First-principles data

## gas-phase ligand exchange W((CH3)3CN)2(N(CH3)2)2 + SiH2Cl2 → W((CH3)3CN)2(N(CH3)2)Cl + SiH2ClN(CH3)2
r2SCAN-D4//ωB97X-D3(BJ) results
remark: not checked against measurements
reaction enthalpy at 298 K: -47.7 kJ/mol

## gas-phase abstraction from GeH₄ by NH₂ to form GeH₃ and NH₃
PBE0-D3(BJ)//ωB97X-D3(BJ) results
reaction enthalpy at 298 K: -90.2 kJ/mol

## gas-phase ligand exchange between Co(CH₂CHCH₂)(CO)₃ and TiCl₄ to form CoCl(CO)₃ and Ti(CH₂CHCH₂)Cl₃
CCSD(T)//ωB97X-D3(BJ) results
remark: not checked against measurements; a large T1 diagnostic
reaction enthalpy at 298 K: 122.8 kJ/mol

## gas-phase proton-transfer reaction SiHCl(NH₂)₂ + NH₃ → SiH(NH₂)₃ + HCl
PBE0-D3(BJ)//ωB97X-D3(BJ) results
reaction enthalpy at 298 K: 46.9 kJ/mol

## gas-phase insertion ScCp2Cl + SiF2 → Sc(SiClF2)Cp2
PW6B95-D3(BJ)//ωB97X-D3(BJ) results
remark: the same calculation in ωB97M-V missed its lab check on transition metals' reaction enthalpies; the bond is only partly broken in the product
reaction enthalpy at 298 K: -100.1 kJ/mol

## gas-phase proton-transfer reaction WCl₃I₃ + HI → WCl₂I₄ + HCl
CCSD(T)//ωB97X-D3(BJ) results
remark: the same calculation in ωB97M-V missed its lab check on transition metals' reaction enthalpies
reaction enthalpy at 298 K: -5.1 kJ/mol

## gas-phase ligand exchange Ti(CH3)2Cp2 + Zn(C2H5)2 → Ti(C2H5)(CH3)Cp2 + Zn(C2H5)(CH3)
r2SCAN-D4//ωB97X-D3(BJ) results
remark: not checked against measurements
reaction enthalpy at 298 K: -7.0 kJ/mol

## gas-phase proton-transfer reaction W(CH₃)₄(OH)₂ + H₂O → W(CH₃)₃(OH)₃ + CH₄
ωB97M-V//ωB97X-D3(BJ) results
remark: this method missed its lab check on transition metals' reaction enthalpies
reaction enthalpy at 298 K: -120.5 kJ/mol
Gibbs energy of reaction at 100 °C and 1 bar: -117.8 kJ/mol
Gibbs energy of reaction at 200 °C and 1 bar: -116.9 kJ/mol
Gibbs energy of reaction at 300 °C and 1 bar: -115.8 kJ/mol
Gibbs energy of reaction at 400 °C and 1 bar: -114.7 kJ/mol

## gas-phase ligand exchange Ni(acac)2 + Al(CH3)3 → Ni(acac)(CH3) + Al(acac)(CH3)2, acac: acetylacetonate
PBE0-D3(BJ)//ωB97X-D3(BJ) results
remark: not checked against measurements; a ground state's spin is unsure
reaction enthalpy at 298 K: -69.1 kJ/mol

## the gas-phase protolysis GeH4 + CH3SH → GeH3SCH3 + H2
CCSD(T)//ωB97X-D3(BJ) results
reaction enthalpy at 298 K: -27.5 kJ/mol

## gas-phase reaction of Al(CH₃CH(CH₃)O)(CH₃)₂ with HI to form Al(CH₃CH(CH₃)O)(CH₃)I and CH₄
ωB97M-V//ωB97X-D3(BJ) results
reaction enthalpy at 298 K: -154.3 kJ/mol
Gibbs energy of reaction at 100 °C and 1 bar: -146.3 kJ/mol
Gibbs energy of reaction at 200 °C and 1 bar: -144.1 kJ/mol
Gibbs energy of reaction at 300 °C and 1 bar: -141.6 kJ/mol
Gibbs energy of reaction at 400 °C and 1 bar: -139.0 kJ/mol

## gas-phase reaction MoH2Cp2 + SiH(NH2)3 → MoH3Cp + Si(NH2)3(cyclo[CHCHCHCHCH]), second reactant: a molecular model of a hydride on nitride; surface modeled: silicon nitride
PW6B95-D3(BJ)//ωB97X-D3(BJ) results
remark: not checked against measurements
reaction enthalpy at 298 K: 321.5 kJ/mol